Computed values

GGA-PBEsol gives an O monomer on Al(100) (remark: not checked against measurements; the adatom is metastable, as it's lower once it enters or rearranges the surface; the adatom is partly embedded, or the surface buckles under it) an adsorption energy relative to the free atom (negative = bound) of -7.305 eV.
rev-vdW-DF2 gives Cl/α-quartz SiO2(0001) (single adatom, bare siloxane-terminated surface) (remark: not checked against measurements) an adsorption energy relative to the free atom (negative = bound) of -0.239 eV.
RPBE gives one copper adatom on a 1×1 commensurate ruthenium overlayer two atomic layers thick on Pt(111) (remark: the same calculation in r2SCAN+rVV10 missed its lab check on metal adatoms; the added element's arrangement is assumed) an adsorption energy relative to the free atom (negative = bound) of -2.680 eV.
GGA-PBEsol gives an individual tungsten atom adsorbed on the (0001) surface of titanium under an equibiaxial compressive strain of 3% (remark: the same calculation in r2SCAN+rVV10 missed its lab check on metal adatoms; the program warned about an electronic state; functionals disagree on its spin; the clean slab's structure differs between functionals) an adsorption energy relative to the free atom (negative = bound) of -7.105 eV.
RPBE gives a single Bi adatom on Ir(100) (remark: the same calculation in r2SCAN+rVV10 missed its lab check on metal adatoms) an adsorption energy relative to the free atom (negative = bound) of -4.593 eV.
r²SCAN+rVV10 predicts that an adsorbed Pt monomer on Si(100)-(2×1) with one Cl at each end of every surface dimer (remark: this method missed its lab check on metal adatoms; the adatom is metastable, as it's lower once it enters or rearranges the surface) has an adsorption energy relative to the free atom (negative = bound) of -5.039 eV.
GGA-PBEsol gives an isolated Ni atom on a graphene sheet under 1.5% in-plane biaxial tensile strain (remark: the same calculation in r2SCAN+rVV10 missed its lab check on metal adatoms) an adsorption energy relative to the free atom (negative = bound) of -2.274 eV.
RPBE predicts that a single Mn adatom on Ni(111) under 1.5% of biaxial tension (remark: the same calculation in r2SCAN+rVV10 missed its lab check on metal adatoms) has an adsorption energy relative to the free atom (negative = bound) of -2.904 eV.
rev-vdW-DF2 predicts that a lone germanium adatom on otherwise adsorbate-free β-Mo2N(001) (remark: not checked against measurements) has an adsorption energy relative to the free atom (negative = bound) of -4.975 eV.
RPBE gives an Os monomer on Cu(110) (remark: the same calculation in r2SCAN+rVV10 missed its lab check on metal adatoms; the adatom is metastable, as it's lower once it enters or rearranges the surface) an adsorption energy relative to the free atom (negative = bound) of -4.257 eV.
r²SCAN+rVV10 predicts that a Ge monomer on Rh(110) (remark: not checked against measurements; the slab's magnetism may be an artefact) has an adsorption energy relative to the free atom (negative = bound) of -5.991 eV.
HSE06+D3(BJ)//r²SCAN+rVV10 predicts that a single Ru adatom on bare rutile TiO2(110) (remark: the same calculation in r2SCAN+rVV10 missed its lab check on metal adatoms; the adatom is metastable, as it's lower once it enters or rearranges the surface; depends on the slab's thickness) has an adsorption energy relative to the free atom (negative = bound) of -2.291 eV.
RPBE predicts that a single Au atom adsorbed on the Mo(110) surface at a biaxial tensile strain of 3% (remark: the same calculation in r2SCAN+rVV10 missed its lab check on metal adatoms) has an adsorption energy relative to the free atom (negative = bound) of -3.191 eV.
r²SCAN+rVV10 predicts that a single Pt adatom on θ-TaN(0001) carrying a complete NH layer on the next N sites (remark: this method missed its lab check on metal adatoms; the program warned about an electronic state; the slab's magnetism may be an artefact; an idealized termination) has an adsorption energy relative to the free atom (negative = bound) of -1.996 eV.
r²SCAN+rVV10 gives a single Cl adatom on clean MgO(100) (remark: not checked against measurements) an adsorption energy relative to the free atom (negative = bound) of -1.504 eV.
RPBE predicts that a Ti monomer on Re(0001) (remark: the same calculation in r2SCAN+rVV10 missed its lab check on metal adatoms) has an adsorption energy relative to the free atom (negative = bound) of -4.985 eV.